MoTiSe₂Te₂ (space group P3m1), neutral antisite Se on the Te sublattice (Se_Te) (next to 3 Mo), 24-atom cell; r2SCAN+D3(BJ); average outward displacement of the defect's nearest neighbors -0.043 Å; maximum atomic displacement in the host lattice 0.044 Å